[r2SCAN meta-GGA] Al₇Cu₂Y₃ (R-3m, #166): unscreened Drude ħω_p = 3.82 eV, minimum unscreened plasma energy over polarizations = 3.49 eV, lowest plasmon energy = 14.76 eV, α_s (opaque sample) = 41 %, visible light transmittance of a 10 nm film = 15 %, width of the energy range where the principal components of Re ε differ in sign = 0.00 eV
[r2SCAN meta-GGA] AuHo₂ (Pnma, #62): unscreened Drude ħω_p = 2.58 eV, minimum unscreened plasma energy over polarizations = 2.32 eV, lowest plasmon energy = 13.09 eV, −ε_1/ε_2 at 633 nm = 0.04, α_s (opaque sample) = 47 %, visible light transmittance of a 10 nm film = 28 %